Calculated properties

the reaction Mo(CH2CHCH2)Cp(CO)2* → Mo(CH2CHCH2)Cp(CO)* + CO* on Mo(110) precovered with 11.4 H per nm², 1.75 nm² cell by harmonic transition-state theory on r²SCAN+rVV10//rev-vdW-DF2 (remark: the same calculation in rev-vdW-DF2 missed its lab check on clean surfaces' barriers; no saddle, as the path falls straight to the products; may be too fast, as any rise to the separated fragments isn't counted) → log10 of the reaction probability per collision from the gas (300 °C, if the layer doesn't block it) 0.0
reaction Cu(acac)2* → Cu(CH3C(O)CHC(CH2)O)(acac)* + H* on Al-terminated θ-CuAl2(001) precovered with 1.6 acac per nm², 1.83 nm² cell, acac: acetylacetonate by harmonic transition-state theory on optB88-vdW//rev-vdW-DF2 (remark: the same calculation in rev-vdW-DF2 missed its lab check on clean surfaces' barriers; the surface itself rearranges; the layer rearranges into a higher form than its reference, and a lower one may exist; may be too fast, as any rise to the separated fragments isn't counted) → log10 of the reaction probability per collision from the gas (300 °C, if the layer doesn't block it) 0.0
reaction Ru(C6H6)(chd)* → Ru(C6H6)* + chd* on Ru(0001) precovered with 5.0 O per nm², 1.59 nm² cell, chd: 1,3-cyclohexadiene by harmonic transition-state theory on optB88-vdW//rev-vdW-DF2 (remark: the same calculation in rev-vdW-DF2 missed its lab check on clean surfaces' barriers; the path may rise further; any barrier to entering the layer is left out; only an estimate, as no saddle converged; may be too fast, as any rise to the separated fragments isn't counted) → log10 of the reaction probability per collision from the gas (300 °C, if the layer doesn't block it) -1.6
O$_2$* dissociation to 2 O* on acac/Ir(111) at 3.1 acac/nm², 1.61 nm² cell, acac: acetylacetonate by harmonic transition-state theory on r²SCAN+rVV10//rev-vdW-DF2 (remark: the same calculation in rev-vdW-DF2 missed its lab check on clean surfaces' barriers; the layer has a lower arrangement that the search missed; the barrier may be far too high, as the path may not begin at the reactant's lowest pose; counts from the reactant's rearranged layer; the top may be too high, as its layer is in a higher form than the reactant's; the search may have missed a lower arrangement of the layer; any barrier to entering the layer is left out) → log10 of the reaction probability per collision from the gas (300 °C, if the layer doesn't block it) 0.0
bond scission in SiH$_3$Br* yielding SiH$_3$* + Br* on TiSi$_2$(111) (Strukturbericht C54, Si-terminated, 17.6 preadsorbed Si* per nm²), 1.36 nm² of surface per periodic cell by harmonic transition-state theory on rev-vdW-DF2 (remark: this method missed its lab check on clean surfaces' barriers; the layer has a lower arrangement that the search missed; the surface itself rearranges; counts from the reactant's rearranged layer; the search may have missed a lower arrangement of the layer) → log10 of the reaction probability per collision from the gas (300 °C) -2.6
dissociation of adsorbed H$_2$O into adsorbed OH and H on O-covered, Si-terminated tetragonal MoSi$_2$(112) (14.5 O nm⁻²), 1.24 nm² of surface per periodic cell by harmonic transition-state theory on rev-vdW-DF2 (remark: this method missed its lab check on clean surfaces' barriers; the layer has a lower arrangement that the search missed; the barrier may be too high, as the path starts above the reactants' lowest state; the surface itself rearranges; the layer rearranges into a higher form than its reference, and a lower one may exist; may include a further rebuilding of the surface; any barrier to entering the layer is left out) → log10 of the reaction probability per collision from the gas (300 °C, if the layer doesn't block it) -5.1
the reaction N2H4* → NH2NH* + H* on Rh(111) precovered with 3.0 CH2CHCH2 per nm², 1.01 nm² cell by harmonic transition-state theory on rev-vdW-DF2 (remark: this method missed its lab check on clean surfaces' barriers; any barrier to entering the layer is left out) → log10 of the reaction probability per collision from the gas (300 °C, if the layer doesn't block it) -0.3
reaction AlH3(N(CH3)3)* → AlH2(N(CH3)3)* + H* on Al/Sc-terminated Al3Sc(111) precovered with 16.4 Al per nm², 1.16 nm² of surface per periodic cell by harmonic transition-state theory on r²SCAN+rVV10//rev-vdW-DF2 (remark: the same calculation in rev-vdW-DF2 missed its lab check on clean surfaces' barriers; the barrier may be too high, as the path starts above the reactants' lowest state; the surface itself rearranges; may be too fast, as any rise to the separated fragments isn't counted) → log10 of the reaction probability per collision from the gas (300 °C) 0.0